Simulation summary

According to r2SCAN, monoclinic Pd8 Sn2 Zr1 (space group C2/m) has a ρλ along the worst axis of 27.8 ×10⁻¹⁶ Ω m².

According to r2SCAN, YSc3Fe (space group Pm-3m) has a μ_0M of 0.023 T and a spin polarization at E_F of 6 %.

According to r2SCAN+rVV10, monoclinic Na2 Pa1 Te4 Tl1 (space group P2/m) has a Te 5s orbital occupancy per atom of 1.7, a tellurium 5s band centre (filled states only, valence band top at zero) of -10.63 eV, a Te 5p orbital occupancy per atom of 4.5 and a tellurium 5p band centre (filled states only, valence band top at zero) of -2.13 eV.

According to r2SCAN, monoclinic Ca2 Sn4 Y3 (space group P21/c) has a Ca 3d PDOS at E_F (states/eV/Ca atom) of 0.16, an Y 4d PDOS at E_F (states/eV/Y atom) of 0.49, a Sn 5s PDOS at E_F (states/eV/Sn atom) of 0.011 and a Sn 5p PDOS at E_F (states/eV/Sn atom) of 0.15.

According to r2SCAN, OsSe2 (space group Pa-3) has an Os 5d orbital occupancy per atom of 7.0, an osmium 5d band centre (filled states only, Fermi level at zero) of -1.88 eV, a Se 4p orbital occupancy per atom of 4.1 and a selenium 4p band centre (filled states only, Fermi level at zero) of -4.31 eV.

At the r2SCAN level, La2Pd3Ag6 (space group P-62m) shows an intraband plasma frequency of 3.58 eV, a Fermi velocity v_F (rms) of 5.29 ×10⁵ m/s, a ρλ of 21.9 ×10⁻¹⁶ Ω m², a minimum plasma frequency of 3.36 eV, a largest principal plasma frequency of 3.99 eV and a product of bulk resistivity and mean free path (ρ_0λ) along the optimal axis of 18.3 ×10⁻¹⁶ Ω m².

According to r2SCAN, monoclinic Al1 Ga3 Sr3 (space group C2/m) has an interband ε_2 at 0.5 eV of 46, an interband ε_2 at 0.75 eV of 22, an interband ε_2 at 1 eV of 17, an interband ε_2 at 1.25 eV of 23, an interband ε_2 at 1.5 eV of 20 and an interband ε_2 at 2 eV of 17.

At the r2SCAN level, BaSr7Nb8O24 (space group Pm-3m) shows a L* value of 65, an a* coordinate in CIELAB color space of 51, a b* value of 67 and a chroma (C*_ab) of 85.

At the GW (G0W0 from r2SCAN) level, orthorhombic Se3 Sn1 Sr2 (space group Immm) shows a calculated minimum direct band gap of 2.30 eV, a quasiparticle renormalization factor Z at the VBM of 0.77, a CBM quasiparticle weight Z of 0.79, a calculated E_g (with SOC) of 2.17 eV and a calculated spin-orbit-corrected direct band-gap energy of 2.26 eV.

At the r2SCAN level, hexagonal Al3 Sc5 Y1 (space group P63/mcm) shows a formation energy per atom of -0.35 eV per atom.

At the r2SCAN+rVV10 level, tetragonal Ag1 Cu1 In2 Se4 (space group I-4) shows a rate of change of the band gap with pressure of 36.1 meV/GPa, a calculated band gap volume deformation potential of -2.14 eV, a calculated dE_g^dir/d ln V of -2.14 eV and an inverse volume compressibility of 59.4 GPa.

According to r2SCAN+rVV10, orthorhombic K1 Se6 U2 (space group Immm) has a degree of spin polarization of the current of -23 %.

According to r2SCAN, tetragonal Ag2 Ba1 Mg9 (space group I41/amd) has a width of the hyperbolic frequency range of 0.00 eV and an average imaginary part of the interband relative permittivity (800–2500 nm) of 54.

According to r2SCAN, tetragonal Al1 In1 Ti1 Zr1 (space group P4mm) has an unscreened free-electron (Drude) plasma energy of 3.68 eV, a minimum Drude plasma frequency over polarization directions of 2.27 eV, a ħω of the lowest plasmon of 14.90 eV, a solar absorptance α_s (opaque) of 45 %, a luminous transmittance T_lum for a 10 nm thin film of 28 % and a width of the hyperbolic frequency range of 0.01 eV.

At the r2SCAN+U level, Li6Fe2O7 (space group P-1) shows a volume per atom of 9.0 Å³ per atom.

At the r2SCAN level, MgIr4Ga3 (space group P4/mmm) shows a L* value of 73, an a* coordinate in CIELAB color space of 1, a b* value of 1 and a chroma (C*_ab) of 1.